DFT results

Calculations on MoZn6 (Fm-3m) with DFT-PBEsol yield a ρ(300 K) of 53.1 uOhm cm.
Calculations on AgNi4Zn5 (P4/mmm) with MACE-MPA-0 (machine-learned potential) yield a cell volume per atom of 12.9 Å³ per atom.
Calculations on alpha-tungsten diphosphide with revTPSS yield a N(E) within ~0.2 eV of EF of 0.290 states/eV per atom.
With BLYP, we obtain for Sc3Ni2Zn (P4/mmm) (-1.2% equibiaxial strain in (100)) a N(E) within ~0.2 eV of EF of 0.693 states/eV per atom, a strain energy of 2.377 meV per atom and a ⟨σ∥⟩ (tension positive) of -1.738 GPa.